A sheet of MgPbO2 (P4mm) (1 layer thick) was studied in HSE06@PBE (remark: doubtful), where its electron affinity equals 1.9 eV.
Within PBE+D3(BJ), a sheet of ordered InSe0.5S0.5 (R3m) (2-layer) (remark: doubtful) is found to have an electron affinity of 4.8 eV.
Ge2N2O(110) surface (Imm2) (t_film = 5.9 Å) was studied in PBE, where its electron affinity equals 5.0 eV.
Within HSE06@PBE, the (11-20) surface of wurtzite AlN (P63mc) (7.8 Å film) is found to have an electron affinity of 2.6 eV. When AlN (wurtzite, P63mc) is measured, the electron affinity is 1.9 eV (298 K).
A sheet of ZrSSe (C2/m) (1 layer thick) was studied in r2SCAN+D3(BJ), where its electron affinity equals 5.3 eV.
Within LDA, a sheet of SnGePI is found to have an electron affinity of 4.4 eV.
Within PBE, InGaNAs(11-20) surface (P3m1) (t_film = 3.7 Å) is found to have an electron affinity of 3.8 eV.
SiCO4(110) surface (C2221) (t_film = 4.4 Å) was studied in PBE0@PBE, where its electron affinity equals 1.3 eV.
A sheet of r-BN (R3m) (2 layers) was studied in r2SCAN (remark: doubtful), where its electron affinity equals 0.9 eV. Experiment gives BN (cubic, F-43m) an electron affinity of -0.3 eV.
A sheet of Sc4Sb4Se8TeS3 was studied in PBEsol (remark: doubtful), where its electron affinity equals 3.9 eV.
A sheet of Bi3SbSe2Te4 was studied in PBE+D3(BJ) (remark: doubtful), where its electron affinity equals 4.7 eV.
ScPO4(100) surface (I-4) (t_film = 14.3 Å) was studied in r2SCAN, where its electron affinity equals 3.7 eV.
A (001) film of ScN (approx. thickness 9 Å, Y instead of the outermost Sc) was studied in HSEsol, where its electron affinity equals 1.9 eV.
A sheet of Ga3SeS2 (C2/m) (1 layer thick) was studied in vdW-DF-cx, where its electron affinity equals 3.7 eV.
Within HSE06, MgMnS2(010) surface (Cm) (t_film = 7.3 Å) (remark: not the ground state) is found to have an electron affinity of 3.7 eV.
A sheet of SnBiSbTe4 (R3m) (2-layer) was studied in PBE (remark: doubtful), where its electron affinity equals 4.3 eV.